SevenNet-l3i5 (machine-learned potential) gives rhombohedral ZnCoOTe (R3m) an atomic volume of 16.2 Å³/atom.
LAK predicts that a sheet of BiSb3Te6 (+3% biaxial strain in its plane) (remark: doubtful: the k-points may have missed a band edge, or a crossing of bands) has an E_vac − E_VBM of 5.17 eV.
PBE predicts that orthorhombic Be3PBi (Pmm2) has a density of electronic states g(E) within roughly 0.2 eV on either side of the Fermi level of 0.165 states/eV per atom.
PBEsol predicts that orthorhombic Ni2GeSi (Pmc21) (-2.4% biaxial strain in the (001) plane) has an atomic volume of 12.3 Å³/atom.